| Formula | Symmetry | Case | Theory | Remark | Result |
|---|---|---|---|---|---|
| LaNiO3 | R-3c | +2.4% uniaxial strain along [1-100], other dimensions held | SevenNet-0 (machine-learned potential) | - | E(ε) − E(0) 3.720 meV per atom; σ_uniaxial (tensile > 0) 4.247 GPa |
| CuRb4CsSb2 | No. 166 | +1.5% shear strain between [0001] and [1-100] | PET-OMat-S+D3(BJ) (machine-learned potential) | - | E(ε) − E(0) 0.073 meV per atom; tangential stress 0.042 GPa |
| CoV5Si2 | No. 115 | +3.6% uniaxial strain along [110] | MACE-MPA-0 (machine-learned potential) | - | E(ε) − E(0) 11.78 meV per atom; σ_uniaxial (tensile > 0) 8.367 GPa |
| YbKBr3 | No. 221 | -0.75% biaxial strain in the (111) plane | GAM | 4f levels left out | E(ε) − E(0) 0.514 meV per atom; average in-plane stress (σ_xx + σ_yy)/2 (tensile > 0) -0.213 GPa |
| tetragonal InTe | - | -2.4% biaxial strain in the (100) plane, other dimensions held | r2SCAN+SOC | - | E(ε) − E(0) 7.713 meV per atom; average in-plane stress (σ_xx + σ_yy)/2 (tensile > 0) -1.633 GPa |
| corundum-type In2O3 | R-3c | +4.5% shear strain between [1-100] and [11-20] | r2SCAN | - | E(ε) − E(0) 5.756 meV per atom; tangential stress 3.164 GPa |
| wurtzite InAs | No. 186 | -0.8% biaxial strain in the (10-10) plane | PBEsol | - | E(ε) − E(0) 1.357 meV per atom; average in-plane stress (σ_xx + σ_yy)/2 (tensile > 0) -0.830 GPa |
| Ga3Al3Rh4Ir2 | No. 47 | +1.6% uniaxial strain along [100] | HSE06 | - | E(ε) − E(0) 2.999 meV per atom; σ_uniaxial (tensile > 0) 3.661 GPa |
| PtHf3S2Se6 | No. 10 | +0.5% uniaxial strain along [010] | rev-vdW-DF2 | - | E(ε) − E(0) 0.209 meV per atom; σ_uniaxial (tensile > 0) 0.625 GPa |
| RuO4 | No. 15 | -1% biaxial strain in the (001) plane | r2SCAN+rVV10 | - | E(ε) − E(0) 0.630 meV per atom; average in-plane stress (σ_xx + σ_yy)/2 (tensile > 0) -0.468 GPa |
| YAuOS | Cmme | -1% biaxial strain in the (001) plane | PBEsol | - | E(ε) − E(0) 2.022 meV per atom; average in-plane stress (σ_xx + σ_yy)/2 (tensile > 0) -1.819 GPa |
| LiRb2AsF6 | No. 225 | -1.2% uniaxial strain along [001] | PBEsol | - | E(ε) − E(0) 0.219 meV per atom; σ_uniaxial (tensile > 0) -0.408 GPa |